Task: estimate the HSE06 result for Ti2CSi in Pmc21.
Answer: theoretical band gap 0.0 eV